* chalcopyrite BeSiAs2: PBE+D2 (remark: doubtful) mean electron mass 0.32 m_e
* trigonal In3Ga3Al2P8 (P3m1): DFT (LDA) mean electron mass 0.12 m_e
* orthorhombic Sn2GeSiO8 (Cmm2): AM05 mean electron mass 0.20 m_e
* monoclinic YTaO4 (P2_1), biaxially strained by +2.4% in the (001) plane: DFT (PBE) mean electron mass 1.43 m_e
* 3R delafossite YCuO2, P = 1.5 GPa: DFT (r2SCAN) mean electron mass 0.67 m_e
* monoclinic Cu2GeO2 (C2/c): DFT (PBEsol) mean electron mass 0.47 m_e
* orthorhombic AlB7P8 (Pmm2): r2SCAN+D3(BJ) mean electron mass 0.33 m_e
* rhombohedral Na2TaNbO6 (R-3): DFT (PBE) (remark: doubtful) mean electron mass 0.48 m_e